First-principles data

formula & system & method & remark & result \\
\hline
isolated slab with 2 metal-atom layers built from bulk P42/nmc HfO2 in the (001) orientation & indices for (a, b, c) = (3.6, 3.6, 5.2) Å, 2 H2O(ads) per 25 Å² on each side & one-shot HSE06 on r2SCAN+rVV10 orbitals and geometries & this method missed its lab check; it may have no barrier to the lower form; sensitive to the arrangement of H; only metastable; the k-mesh can miss a band edge & IE from the bulk valence band edge (higher-E_vac face) 6.60 eV; E_vac − E_VBM(bulk) on the side with the lower vacuum level 6.11 eV \\
free-standing TiO2 in the rutile structure (P42/mnm, (001) slab, thickness = 10 cation layers) & 2 by 2 cell, each surface having taken up 4 HF for every 84 Å² & r2SCAN+rVV10 & the same calculation in HSE06 missed its lab check; sensitive to the arrangement of H; the k-mesh can miss a band edge & average bulk-referenced IP of the two surfaces 7.52 eV \\
free-standing (111) slab of polar orthorhombic (Pca21) ZrO2 with 6 cation layers & polar axis c, 1 × (OH⁻ on +P face, H⁺ on −P face) per 46 Å² cell, 2 Y on Zr sites and 1 O vacancy per cell, dopants in the outermost cation plane on the positive side & r2SCAN+rVV10 & not checked against measurements; includes a lasting rearrangement of the host; sensitive to the arrangement of H; the k-mesh can miss a band edge & ionisation potential at the positive polar surface 5.95 eV; ionization potential (IP) of the negative polar face 6.31 eV; electron affinity of the positive polar surface 1.66 eV; electron affinity of the negative polar surface 2.02 eV; calculated bandgap (counting any surface states) 4.29 eV \\
isolated slab with 6 metal-atom layers built from bulk antipolar Pbca Hf0.5Zr0.5O2 in the (100) orientation & indices based on a 10.0 × 5.2 × 5.1 Å unit cell, layered Hf/Zr ordering, 1 adsorbed NH3 per face, 27 Å² surface cell & r2SCAN+rVV10 & not checked against measurements; sensitive to the arrangement of H; the k-mesh can miss a band edge & mean IE of the two faces 5.44 eV; χ (mean of both faces) 1.19 eV; calculated bandgap (counting any surface states) 4.25 eV \\
free-standing SnO2 in the rutile structure (P42/mnm, (100) slab, thickness = 6 cation layers) & 2×1 surface cell, 1 × (3 oxygen atoms replaced by 2 nitrogen atoms) on each face per 30 Å² cell & one-shot HSE06 on r2SCAN+rVV10 orbitals and geometries & not checked against measurements; the k-mesh can miss a band edge & mean IE of the two faces 6.87 eV; χ (mean of both faces) 4.96 eV; calculated bandgap (counting any surface states) 1.92 eV \\
free-standing (-111) slab of monoclinic (P21/c) ZrO2 with 6 cation layers & with 2 H2O taken up on each face, doped with 2 N for O and 1 O vacancy per 44 Å² cell, dopants in the middle layers & one-shot HSE06 on r2SCAN+rVV10 orbitals and geometries & not checked against measurements; sensitive to the arrangement of H; the k-mesh can miss a band edge & ionization energy of the surface with the higher vacuum level 7.15 eV; lower of the two faces' vacuum levels minus the valence band edge energy 6.92 eV; electron affinity (EA) at the higher-vacuum-level face 2.79 eV; EA (lower-vacuum-level face) 2.56 eV; calculated bandgap (counting any surface states) 4.36 eV \\
a free-standing (101) film of 6 cation layers cut from tetragonal (P42/nmc) ZrO2 & indexed on a 3.6 × 3.6 × 5.2 Å cell, with 2 H2O taken up on each face, doped with 1 Al for Zr and 1 interstitial H per 45 Å² cell, dopants in the outermost cation layer & r2SCAN+rVV10 & not checked against measurements; sensitive to the arrangement of H; the k-mesh can miss a band edge & depth of the valence band maximum below the vacuum level of the face near the dopants 6.94 eV; energy from the valence band maximum to the vacuum level at the far face 6.65 eV; electron affinity (EA) at the face closest to the dopants 2.56 eV; E_EA at the face opposite the dopant side 2.27 eV; calculated bandgap (counting any surface states) 4.38 eV \\
free-standing (010) slab of polar orthorhombic (Pca21) ZrO2 with 6 cation layers & c-polar, 2×1 surface cell (54 Å²), clean faces, 2 Gd_Zr + 1 V_O, in the middle of the film & r2SCAN+rVV10 & not checked against measurements; the doped film is only metastable; the k-mesh can miss a band edge; 4f levels left out & ionization energy of the surface with the higher vacuum level 8.00 eV; lower of the two faces' vacuum levels minus the valence band edge energy 7.88 eV; electron affinity (EA) at the higher-vacuum-level face 4.43 eV; EA (lower-vacuum-level face) 4.31 eV; calculated bandgap (counting any surface states) 3.57 eV \\
free-standing GeO2 in the rutile structure (P42/mnm, (110) slab, thickness = 4 cation layers) & 2×1 surface cell, 1 × (3 oxygen atoms replaced by 2 nitrogen atoms) on each face per 36 Å² cell & r2SCAN+rVV10 & not checked against measurements; the k-mesh can miss a band edge & mean IE of the two faces 6.86 eV; χ (mean of both faces) 5.89 eV; calculated bandgap (counting any surface states) 0.97 eV \\